Computed values

Within r2SCAN+rVV10, BaSrGe₄P₄ (P2/m) is found to have a lowest optical phonon at the zone centre (negative if imaginary) of 73.76 cm⁻¹.

Sc₂NiSb (Amm2) was studied in DFT-r2SCAN, where its lowest optical phonon at the zone centre (negative if imaginary) equals 92.64 cm⁻¹.

LaMnSi₃ (I4mm) was studied in HSE12s, where its lowest optical phonon at the zone centre (negative if imaginary) equals 121.4 cm⁻¹.

Within SevenNet-0+D3(BJ) (machine-learned potential), zircon-type LuVO4 (I41/amd) is found to have a lowest optical phonon at the zone centre (negative if imaginary) of 87.74 cm⁻¹.

RhAl₃S₆ (R3̄) was studied in DFT-PBEsol, where its lowest optical phonon at the zone centre (negative if imaginary) equals 143.1 cm⁻¹.

ordered CdS₀.₂₅Se₀.₇₅ (R3m) was studied in DFT-HSE06, where its lowest optical phonon at the zone centre (negative if imaginary) equals 29.86 cm⁻¹.

Within DFT-PBEsol, RbCdYF₆ (P312) (using the RbCdBiF₆ cell parameters) is found to have a lowest optical phonon at the zone centre (negative if imaginary) of 62.88 cm⁻¹, a mean electronic relative permittivity of 2.037, a long-wavelength refractive index (mean over directions) of 1.427 and a birefringence (extraordinary less ordinary index) of -0.076.

Within DFT-r2SCAN, KMg₄As₃ (R3̄m) (using the KMg₄Sb₃ cell parameters) is found to have a lowest optical phonon at the zone centre (negative if imaginary) of 48.64 cm⁻¹.

Within DFT-PBEsol, LaMnSbO₆ (P312) ((101̄0) plane strained biaxially by -1%) is found to have a lowest optical phonon at the zone centre (negative if imaginary) of 120.8 cm⁻¹.

ZnIn₂GeN₄ (I4̄2m) was studied in DFT-PBEsol, where its lowest optical phonon at the zone centre (negative if imaginary) equals 136.6 cm⁻¹.

Ta₂Nb (P4/nmm) was studied in GAM, where its lowest optical phonon at the zone centre (negative if imaginary) equals 77.72 cm⁻¹.

Within PET-OMat-S (machine-learned potential), CuIn₂ (I4/mcm) (using the AuIn₂ cell parameters) (remark: doubtful: it relaxed to a cell whose proportions differ from the given one's by over 8%) is found to have a lowest optical phonon at the zone centre (negative if imaginary) of -40.27 cm⁻¹.

Zn₃MoO₆ (R3) was studied in DFT-r2SCAN, where its lowest optical phonon at the zone centre (negative if imaginary) equals 65.53 cm⁻¹, its mean electronic relative permittivity equals 5.526, its long-wavelength refractive index (mean over directions) equals 2.351 and its birefringence (extraordinary less ordinary index) equals -0.100.

Mn₂AuGe (P4/mmm) was studied in DFT-r2SCAN, where its lowest optical phonon at the zone centre (negative if imaginary) equals 82.46 cm⁻¹.

Within MACE-MPA-0 (machine-learned potential), VRuFe4 (F-43m) (on the lattice of TaRuFe4) is found to have a lowest optical phonon at the zone centre (negative if imaginary) of 106.5 cm⁻¹.

TiRu₄Al₃ (I4/mmm) was studied in HSEsol, where its lowest optical phonon at the zone centre (negative if imaginary) equals 160.5 cm⁻¹.